DFT results

TbCuSi [P6₃/mmc] by r²SCAN -> density ρ 7.43 g cm⁻³, energy above the convex hull of competing phases -71 meV atom⁻¹, electronic DOS g(EF) 0.39 per eV per atom
Ac₄NiMn₃O₁₂ [R-3] by r2SCAN+U -> mean atomic volume 12.4 A^3/atom